DFT results

Al3Ga3P4N2 [P3m1] by PET-OMAD-S (machine-learned potential) -> K0 101 GPa
zirconium germanate (ZrGeO4) [Cmmm] by rigid-ion Morse (force field) -> K0 275 GPa; vs measured: ZrGeO4 (I41/a): bulk modulus 238 GPa
NbNa2CsO4 [I-42m] by PET-MAD-S 1.6 (machine-learned potential) -> K0 43 GPa
Zn2CuRu [Pm-3m] by MACE-MPA-0 (machine-learned potential) -> K0 134 GPa